Calculated properties

bare TiN(100) versus amorphous SiO2 with 4.1 OH per nm², initial uptake of tetrakis(dimethylamido)molybdenum after the inhibitor butanethiol (100 Pa; a full layer wherever it stays), precursor at 10 Pa | transition-state theory on rev-vdW-DF2//r2SCAN+rVV10 (no better than guessing on published processes) (remark: this method missed its lab check on sticking probabilities; first steps on ideal surfaces, not a film's selectivity; one patch of a glass that a learned potential made; the slab has a lower form; this approach missed its lab check on selectivity; uptake on SiO2 may be too high; uptake on TiN(100) may be too low) | log₁₀ of the uptake selectivity ratio, TiN(100) over SiO2, at 150 °C: -82.3 | log₁₀ of the uptake selectivity ratio, TiN(100) over SiO2, at 250 °C: -68.6 | log₁₀ of the uptake selectivity ratio, TiN(100) over SiO2, at 350 °C: -59.3